| compound | case | method | remark | result |
|---|---|---|---|---|
| elementary step *H2O2 → 2 *OH on Rh(111) in the presence of 3.0 preadsorbed PF3 species per nm² | 1.01 nm² of surface per periodic cell | harmonic transition-state theory on RPBE//rev-vdW-DF2 | - | 200 °C forward rate constant, log10(k/s⁻¹) 9.7; 300 °C forward rate constant, log10(k/s⁻¹) 10.1; 400 °C forward rate constant, log10(k/s⁻¹) 10.5; 300 °C reverse rate constant per site at unit coverages, log10(k/s⁻¹) -9.6 |
| elementary step Ir(acac)(CO)2* → Ir(CH3C(O)CC(CH3)O)(CO)2* + H* on Al-precovered Ir(211) (4.4 Al/nm²) | 1.82 nm² cell, acac: acetylacetonate | harmonic transition-state theory on optB88-vdW//rev-vdW-DF2 | the same calculation in rev-vdW-DF2 missed its lab check on clean surfaces' barriers; an adsorbed state may be short-lived; only an estimate, as no saddle converged; may be too fast, as any rise to the separated fragments isn't counted | 200 °C forward rate constant, log10(k/s⁻¹) 8.4; 300 °C forward rate constant, log10(k/s⁻¹) 8.7; 400 °C forward rate constant, log10(k/s⁻¹) 8.9 |
| elementary step *N2H4 → 2 *NH2 on Ru(10-15) in the presence of 8.9 preadsorbed NH species per nm² | 1.35 nm² of surface per periodic cell | harmonic transition-state theory on rev-vdW-DF2 | this method missed its lab check on clean surfaces' barriers; the layer rearranges into a higher form than its reference, and a lower one may exist | 200 °C forward rate constant, log10(k/s⁻¹) 7.2; 300 °C forward rate constant, log10(k/s⁻¹) 8.2; 400 °C forward rate constant, log10(k/s⁻¹) 8.9; 300 °C reverse rate constant per site at unit coverages, log10(k/s⁻¹) -11.7 |